Computed values

Crystal & Space group & Theory & Result \\
\hline
BaAgZnF$_{6}$ & C2 & r2SCAN & gap slope with pressure -29.8 meV/GPa; computed gap slope with log volume 1.63 eV; computed least direct gap slope with log volume 1.54 eV; log moment slope with log volume 0.05; hydrostatic bulk modulus 54.7 GPa \\
C12H14Cl2N2Sn & P21/c & r2SCAN+rVV10 & gap slope with pressure -36.9 meV/GPa; computed gap slope with log volume 0.44 eV; computed least direct gap slope with log volume 0.33 eV; hydrostatic bulk modulus 11.8 GPa \\
Rb$_{5}$GeP$_{3}$ & Pnma & r2SCAN+rVV10 & gap slope with pressure 15.0 meV/GPa; computed gap slope with log volume -0.30 eV; hydrostatic bulk modulus 20.3 GPa \\
cubic K$_{2}$Sn$_{2}$O$_{3}$ & - & r2SCAN & gap slope with pressure -117 meV/GPa; computed gap slope with log volume 3.11 eV; computed least direct gap slope with log volume 3.07 eV; hydrostatic bulk modulus 26.5 GPa \\
CoSbS & Pbca & r2SCAN & gap slope with pressure -3.3 meV/GPa; computed gap slope with log volume 0.41 eV; computed least direct gap slope with log volume 0.47 eV; hydrostatic bulk modulus 122 GPa \\
Ba$_{2}$YbRuO$_{6}$ & Fm$\bar{3}$m & r2SCAN & gap slope with pressure 18.9 meV/GPa; computed gap slope with log volume -2.86 eV; computed least direct gap slope with log volume -2.91 eV; log moment slope with log volume 0.08; hydrostatic bulk modulus 152 GPa \\
LaCuHf$_{2}$N$_{4}$ & Cmcm & r2SCAN & gap slope with pressure -14.4 meV/GPa; computed gap slope with log volume 2.95 eV; computed least direct gap slope with log volume 2.31 eV; hydrostatic bulk modulus 204 GPa \\
Ba$_{2}$ZnBiP & P2$_{1}$/m & r2SCAN+rVV10 & gap slope with pressure -37.1 meV/GPa; computed gap slope with log volume 1.16 eV; computed least direct gap slope with log volume 1.52 eV; hydrostatic bulk modulus 31.1 GPa \\
SiH & P$\bar{3}$m1 & r2SCAN+rVV10 & gap slope with pressure -99.3 meV/GPa; computed gap slope with log volume 1.19 eV; computed least direct gap slope with log volume 2.01 eV; hydrostatic bulk modulus 11.9 GPa \\
wurtzite-stannite Cu$_{2}$CdGeSe$_{4}$ & - & r2SCAN & gap slope with pressure 52.5 meV/GPa; computed gap slope with log volume -3.32 eV; computed least direct gap slope with log volume -3.32 eV; hydrostatic bulk modulus 63.1 GPa \\
Ba2Ta2S7 & C2/m & r2SCAN+rVV10 & gap slope with pressure -173 meV/GPa; computed gap slope with log volume 2.60 eV; computed least direct gap slope with log volume 2.61 eV; hydrostatic bulk modulus 15.1 GPa \\
Ca6Si3O11(OH)2 & P-1 & r2SCAN & gap slope with pressure 70.8 meV/GPa; computed gap slope with log volume -6.54 eV; computed least direct gap slope with log volume -6.54 eV; hydrostatic bulk modulus 92.4 GPa \\